Q: What does RPBE + dilute-defect thermodynamics give for rhodium silicide in Pnma, orthorhombic (Si-rich by 0.2 at.%) (remark: the same calculation in r2SCAN missed its lab check on diffusion in compounds; a lower path may exist)?
A: The effective activation energy of Rh vacancy diffusion along the c axis at 300 °C (formation + migration) is 3.66 eV, the effective activation energy for diffusion along c via the Rh antisite-vacancy pair at 300 °C (formation + migration) is 9.92 eV, the effective activation energy for diffusion along c via the Si antisite-vacancy pair at 300 °C (formation + migration) is 2.71 eV, the Q_2V,eff (∥ c, 300 °C), E_f,2V + E_m,2V is 5.03 eV and the Q_eff (Rh interstitial, ∥ c, 300 °C), formation plus migration is 6.17 eV.

Task: estimate the RPBE + dilute-defect thermodynamics result for Rh2Si in Pnma (0.2 at.% excess Rh) (remark: the same calculation in r2SCAN missed its lab check on diffusion in compounds).
Answer: E_a^eff (V_Rh, a axis, 300 °C), formation + migration 3.18 eV, E_a^eff (V_Si, a axis, 300 °C), formation + migration 2.90 eV, Q_eff ∥ a (300 °C, Si antisite-vacancy pair, formation + migration) 6.59 eV, effective activation energy for Rh interstitial-mediated diffusion along the a axis at 300 °C (formation + migration) 3.89 eV and effective activation energy for Si interstitial-mediated diffusion along the a axis at 300 °C (formation + migration) 5.22 eV